DFT results

- PbLa3Se3 (space group C2): r2SCAN+rVV10 mean atomic volume 28.3 Å³ per atom
- Ni2Hf3Ta2O13 (space group Pmm2): PBE calculated energy gap 0.00 eV
- BaZnSbAs (space group P4/nmm): PBE mean atomic volume 27.9 Å³ per atom
- LiMnP (space group P4/nmm): r2SCAN+rVV10 spin polarisation of the current along its most favourable direction 0.0 %, largest altermagnetic band splitting 0.00 eV, mean altermagnetic band splitting 0.000 eV